{"compound": "TaMoW2", "space_group": "Fm-3m", "method": "PET-MAD-S 1.6 (machine-learned potential)", "E_form [eV/atom]": -0.04}
{"compound": "CuF₅Zn", "space_group": "C2/m", "method": "SevenNet-0 (machine-learned potential)", "remark": "without LO-TO splitting", "highest Γ-point phonon frequency [cm^-1]": 561}